{"formula": "a shorted capacitor of polar (Pca21) Hf0.5Zr0.5O2 (001) between Si-ended MoSi2(001) electrodes", "case": "8 cation planes thick, ordered alloy, tetragonal MoSi2 strained to fit the film, abrupt single-domain model, polarization counted from cubic fluorite, planes counted from the interface that the polarization points away from", "xc": "r2SCAN+rVV10", "remark": "not checked against measurements", "density of states at the Fermi level in cation plane 7 [per eV per cation]": 0.0087, "density of states at the Fermi level in cation plane 8 [per eV per cation]": 0.11}
{"formula": "Mg substituting for one Cu atom at a depth of 2.5 Å in Cu(110)", "xc": "r2SCAN+rVV10 on rescaled rev-vdW-DF2 geometries", "remark": "the same calculation in rev-vdW-DF2 missed its lab check on pure metals", "substitution energy (Mg taken from solid Mg, Cu returned to solid Cu) [eV]": -0.02, "segregation energy (from the like site 3.7 Å deep, negative if this site is favored) [eV]": -0.11}